{"formula": "ErPdPt2", "sg": "P4/mmm", "xc": "r2SCAN", "energy released on O2 uptake [eV per molecule]": 7.94, "first-step O2 uptake by mass [%]": 1.2}
{"formula": "IrAsTe", "sg": "P213", "xc": "r²SCAN+rVV10", "energy released on O2 uptake [eV per molecule]": 2.96, "first-step O2 uptake by mass [%]": 10.1}
{"formula": "P4S5", "sg": "P21/m", "xc": "r²SCAN+rVV10", "remark": "the crystal is unstable", "energy released on O2 uptake [eV per molecule]": 6.14}
{"formula": "Cu10Te4S13", "sg": "I-42m", "xc": "r2SCAN", "remark": "the crystal is unstable", "energy released on O2 uptake [eV per molecule]": 3.59}
{"formula": "α-AuSe", "sg": "C2/m", "xc": "r²SCAN+rVV10", "energy released on O2 uptake [eV per molecule]": 2.09, "first-step O2 uptake by mass [%]": 11.6}
{"formula": "KBaAs", "sg": "P63/mmc", "xc": "r²SCAN+rVV10", "energy released on O2 uptake [eV per molecule]": 8.29, "first-step O2 uptake by mass [%]": 1.6}
{"formula": "Rb6As2Te7", "sg": "P-1", "xc": "r²SCAN+rVV10", "remark": "the crystal is unstable", "energy released on O2 uptake [eV per molecule]": 5.18}
{"formula": "BaLaCuTe3", "sg": "Cmcm", "xc": "r²SCAN+rVV10", "energy released on O2 uptake [eV per molecule]": 7.40, "first-step O2 uptake by mass [%]": 0.8}